crystal; symmetry; theory; volume per atom [Å^3/atom]
tetragonal palladium cadmium phosphide Pd5CdP; P4/mmm; SevenNet-0 (machine-learned potential); 16.0
tetragonal Ta-Al-W compound Ta4AlW5; P4/mmm; GGA-PBEsol; 16.3
HfSSe; Pmn21; r2SCAN+D3(BJ); 24.2
trigonal Cs1 Ga1 H1 Sb1; P3m1; GGA-PBEsol; 27.3
ZrNb3C4; Pm-3m; r²SCAN; 11.7
WAg2Cu; P4/mmm; r²SCAN; 15.3
tetragonal ordered In0.5Al0.5Te; I4/mcm; GGA-PBEsol; 28.9
tetragonal Mg-Ir-Cu compound Mg4IrCu3; P4/mmm; GGA-PBEsol; 14.9